W4PtZn3O16 (P-1, #2); r²SCAN+U; net spin moment 0.00 μB per atom
Co8Si (I4/mmm, #139); r²SCAN; net spin moment 1.54 μB per atom
AlGa2P3HCl (C2/m, #12); r²SCAN+rVV10; net spin moment 0.00 μB per atom
K2TaNbO6 (P-1); r²SCAN; net spin moment 0.00 μB per atom
Co3Ir5 (Amm2); r²SCAN; net spin moment 1.03 μB per atom
Ti24Au9N16 (Cm, #8); r²SCAN (remark: the magnetic order is undecided); net spin moment 0.09 μB per atom
BaSrNiCu2 (Cmcm); r²SCAN; net spin moment 0.00 μB per atom
Ti7LaBaRb31O32 (P1, #1); r²SCANh; net spin moment 0.00 μB per atom
ThNiO (Cmcm, #63); GGA-PBEsol; net spin moment 0.00 μB per atom
Na17Li3H2(CH3)2(CN2)8 (P1, #1); r²SCAN+rVV10; net spin moment 0.00 μB per atom
ThCu2Te3 (Cmcm, #63); r²SCAN+rVV10; net spin moment 0.00 μB per atom
Ag14Co17Mn4O42 (P3); r²SCAN+U+rVV10 (remark: the magnetic order is undecided); net spin moment 0.17 μB per atom
ScHf5N3 (C2/m); r²SCAN; net spin moment 0.00 μB per atom
Pd4Fe (C2/m, #12); r²SCAN; net spin moment 0.91 μB per atom
In17Li3N18 (Cm, #8); r²SCAN; net spin moment 0.00 μB per atom
Ac2AgPO2 (P63/mmc); r²SCAN; net spin moment 0.00 μB per atom
V3HgMg4P16O48 (P-1, #2); r²SCAN+U (remark: the magnetic order is undecided); net spin moment 0.12 μB per atom
Nb2PSe2 (P63/mmc, #194); r²SCAN; net spin moment 0.00 μB per atom
Cr2NiO7 (P21, #4); r²SCAN+U+rVV10; net spin moment 0.00 μB per atom
NbTa3As4 (Pmm2, #25); r²SCAN; net spin moment 0.00 μB per atom
Mg34CaB70 (P6/m, #175); r²SCAN; net spin moment 0.00 μB per atom
PtAgO3 (R-3, #148); r²SCAN; net spin moment 0.00 μB per atom
Au2SiO3 (P41, #76); HSE; net spin moment 0.00 μB per atom
Ti2O3F2 (Cmmm); r²SCAN+rVV10; net spin moment 0.00 μB per atom